## Ge segregated at the Σ5 (210)[001] symmetric tilt grain boundary in fcc Rh, area per solute atom of 0.81 nm²
r²SCAN results
remark: only its sign was checked against measurements; the host has moments that may be an artifact
Rice-Wang change in the work of separation per solute atom (negative if embrittling) (solute left where the cleavage finds it): -0.80 eV
change in the work of separation per area (solute left where the cleavage finds it): -0.16 J/m²

## amorphous indium germanium oxide (In:Ge = 5:1 in atomic ratio) with interstitial hydrogen, 155-atom cell, configuration 4, Fermi energy at the conduction band edge, ½H2 reference
HISS results
remark: a learned potential made the glass; the activation energy is too high, to judge by measurements on In-Ga-Zn oxides
lowest formation energy plus long-range migration barrier (charge +1): 0.16 eV